{"formula": "iron silver sulfide (Fe2AgS3)", "case": "(001) film, t ≈ 11 Å, outermost S atoms replaced with Te", "xc": "PBEsol", "remark": "doubtful", "mean distance to the nearest neighbour [Å]": 2.207, "height between the outermost atoms [Å]": 10.18, "distance from a replaced site to the nearest atom of the rest of the film [Å]": 2.497}